Computed values

r2SCAN meta-GGA predicts that chkalovite BeNa₂Si₂O₆ has a splitting of the top two valence bands of 0.00 eV.

r2SCAN shifted to the HSE06 gap predicts that GdKO₂ [P6₃/mmc, no. 194] has a refractive index n (λ → ∞) of 1.84, a clamped-ion dielectric permittivity ε(∞) of 3.40, a n(589 nm) of 1.88, an optical birefringence (λ → ∞) of 0.084, a Δn at 589 nm of 0.092 and an Abbe value of 39.

r2SCAN meta-GGA gives AlCu₂Ni₆Ca₃ [R3̄m, no. 166] an average QTAIM charge of Ca of 1.29 e, an average QTAIM charge of Ni of -0.76 e, an average QTAIM charge of Cu of -0.24 e and an average QTAIM charge of Al of 1.15 e.

r2SCAN meta-GGA predicts that Ag₃CaF₆ [Cmmm, no. 65] has an atomic volume of 15.8 Å3/atom.

r2SCAN+rVV10 shifted to the HSE06 gap predicts that UOBr₂ [Cm, no. 8] has an index of refraction at 589 nm for light polarized perpendicular to the ab-plane of 2.17, a nb(589 nm) of 2.42 and an index of refraction for a-polarized light (589 nm) of 2.67.

r2SCAN meta-GGA predicts that Zr6Al7 [R-3m] has a density of states at the Fermi level of 0.50 per eV per atom.

r2SCAN meta-GGA predicts that CuSc2SeS3 [R-3m] has a worst-axis ρ0λ of 29.0 ×10⁻¹⁶ Ω m².

r2SCAN+rVV10 predicts that Au₃Y₈Te₄Se [R3̄m, no. 166] has an unscreened Drude plasma frequency ħω_p of 2.19 eV, a minimum principal-axis bare plasma energy ħω_p,min of 2.01 eV, a position of the lowest plasmon resonance of 14.49 eV, a solar-weighted absorptance of an optically thick sample of 56 %, a VLT (10 nm film) of 53 % and a width of the photon-energy range with hyperbolic dispersion of 0.00 eV.